formula, space group, method, remark, result
C15 YbRh₂, -, DFT (LDA), 4f moments left out, mean density of states in a window of roughly ±0.4 eV centred on E_F 1.076 states/eV per atom; maximum local spin moment 0.000 μ_B
PdPt₅CoAl₂, "Fmm2, no. 42", DFT-PBEsol, -, mean density of states in a window of roughly ±0.4 eV centred on E_F 0.749 states/eV per atom; spin polarization P close to the Fermi level -38.41 %; maximum local spin moment 1.521 μ_B; mixing energy relative to Pd₆CoAl₂ and Pt₆CoAl₂ in the Fmmm structure 1.223 meV/atom